## Pt2SeCl2 (I-4m2)
r2SCAN with spin-orbit coupling results
r2SCAN spin splitting at the conduction band minimum: 201 meV
fraction of the valence-band-edge spin texture along a single axis (r2SCAN): 62 %
VBM spin splitting (r2SCAN): 31 meV
r2SCAN k-linear spin-splitting coefficient at the VBM: 0.52 eV Å
valley splitting energy at the top of the valence band with the r2SCAN meta-GGA: 0.000 meV